Simulation summary

Calculations on an O atom (bonded to 3 In and 1 Ga; 3.62 Å from the defect) at an O vacancy (charge +2; the missing O was bonded to 1 In, 1 Ga and 2 Zn; nearest metals In at 2.2 Å, Ga at 2.4 Å, Zn at 2.4 Å, Zn at 2.5 Å and In at 3.6 Å) in amorphous InGaZnO4 (cooled at 270 K/ps) with r2SCAN (remark: such values missed their lab check; a learned potential made the glass) yield a quadrupole coupling C_Q of ¹⁷O of 2.57 MHz and a field-gradient asymmetry η of 0.15.